Simulation summary

Crystal  Symmetry  Case  Functional  Remark  Result
SiH3(NMe2) adsorbed on fluorinated MgO(111), with 13.1 bridging F per nm²  -  molecular adsorbate, areal density 1.09 nm⁻²  rev-vdW-DF2//r2SCAN+rVV10  not checked against measurements  binding energy to the surface (negative if bound) -0.32 eV
W  Im-3m, no. 229  randomly distributed Zr_W substitutional defects, 3.0 defects per 100 lattice sites, static lattice, directionally averaged  PBEsol + Kubo-Greenwood  the extrapolation to zero broadening is over 20% unsure; spin-orbit coupling, which is left out, would probably raise it  residual (zero-temperature) resistivity 3.7 μΩ cm; specific residual resistivity of the defects ρ0/c 1.2 μΩ cm per % of sites
the reaction MoO2Br2* → MoO2Br* + Br* on Mo(321) precovered with 7.2 CO per nm²  -  1.11 nm² cell  harmonic transition-state theory on RPBE//rev-vdW-DF2  the layer rearranges into a higher form than its reference, and a lower one may exist; it may split as it lands; the saddle has no imaginary mode on a rigid slab; may be too fast, as any rise to the separated fragments isn't counted  base-10 logarithm of the forward reaction rate constant in s⁻¹ at 200 °C 5.0; base-10 logarithm of the forward reaction rate constant in s⁻¹ at 300 °C 6.3; base-10 logarithm of the forward reaction rate constant in s⁻¹ at 400 °C 7.2
missing indium atom near the interface of In0.5Ga0.5As coherently grown on InP(001)  -  interface 1, 3.7 Å into InP, 4×P coordination  HISS  one site in one model; the defect moves or rebonds away from this site; not converged with the cell's size; the same calculation in HSE06 missed its lab check  defect effective U parameter centered on charge state 0 0.02 eV; defect effective U parameter centered on charge state -1 -0.62 eV; defect effective U parameter centered on charge state -2 0.44 eV
gaseous WCp  -  name: (cyclopentadienyl)tungsten  r2SCAN-D4//ωB97X-D3(BJ)  a ground state's spin is unsure; a structure keeps a stray imaginary mode  adiabatic electron affinity Eea 0.79 eV
amorphous In-Ga-Zn oxide (In:Ga:Zn = 1:1:4)  -  O atom (bonded to 1 In, 1 Ga and 1 Zn; 3.62 Å from the defect) at an O vacancy holding one H (charge -1; as H on metal; the missing O was bonded to 1 In and 2 Zn; nearest metals Zn at 1.6 Å, Zn at 1.8 Å, In at 1.8 Å, In at 2.8 Å and Zn at 2.8 Å)  DFT-r2SCAN  not checked against measurements; a learned potential made the glass; metals trap two of the electrons, and in HSE06 such forms are almost never as stable as charge +1; without the cell's charged background, about 0.2 eV higher per unit of positive charge; with the core hole its sign may differ  initial-state contribution to the O 1s binding energy shift from the average over O atoms in the defect-free film -0.45 eV; initial-state ΔBE(O 1s) vs. the same atom without the defect -0.23 eV
an O vacancy holding one H in amorphous In-Ga oxide (In:Ga = 1:1)  -  mean over sites  HSE06 + transition-state theory with r2SCAN prefactors  a learned potential made the glass; not checked against measurements; in r2SCAN it would probably ionise first at some sites; leaves out hops that are too fast for the theory, which lowers the mean  log10(rate/s⁻¹) at T = 400 °C, metal-bound H hopping to another metal by the lowest-barrier path, charge +1 1.5
monoclinic O2Zr  -  Mg–C defect pair (Mg(Zr)–C(O)), charge +1, spin 1/2, on the O site with 3 Zr at a mean 2.09 Å, about C1 symmetry, nucleus: Zr with 7 O at 2.10 to 2.20 Å, 3.36 Å from the atom with the most spin  PBEsol on HSE06 geometries  this charge is never the stable one; the isotropic part lacks core polarization  axial hyperfine parameter b of ⁹¹Zr (defined by A∥ = a + 2b) -1.52 MHz